trigonal RuCoNi (#156) by PBEsol => volume 12 Å³/atom
cubic SiN2 (#205), +1.2% uniaxial strain along [001] by PBEsol => energy relative to the unstrained cell 2.192 meV/atom, uniaxial stress, positive in tension 8.076 GPa
rhombohedral Ba2IrAu (#160) by PBEsol+SOC => calculated band gap 0.0 eV
tetragonal YFeB (#129), at 4 GPa by PBEsol => volume 15 Å³/atom
BaAg2SnSe3Te (P1), -3% biaxial strain in the (001) plane by LDA => energy relative to the unstrained cell 8.644 meV/atom, mean in-plane stress, positive in tension -1.674 GPa
CoRu2Sb (Fm-3m) by r²SCAN => volume 14 Å³/atom
monoclinic Ta2V4FeIr (#6), +0.5% uniaxial strain along [010] by r²SCAN => volume 14 Å³/atom
cubic CoAgAl2 (#225), at 2.5 GPa by r²SCAN => density of states within about 0.2 eV of the Fermi level 0.554 states/eV per atom, mean Fermi velocity 5.381 10⁵ m/s
triclinic C10H14O4Pt (#2), -2.4% biaxial strain in the (001) plane by r2SCAN+D3(BJ) (remark: doubtful) => hole mass (harmonic mean over directions) 1.911 m_e
akimotoite (MgSiO3) (#148), -3% biaxial strain in the (11-20) plane by TASK => median energy of the optical transitions 16.81 eV
Ta2Co (I4/mcm), -1.5% uniaxial strain along [110] by EAM (force field) => energy relative to the unstrained cell 2.141 meV/atom, uniaxial stress, positive in tension -2.845 GPa
monoclinic HfZrPtS3Se3 (#8) by PBE0 (remark: doubtful) => extinction coefficient at 589 nm 0.049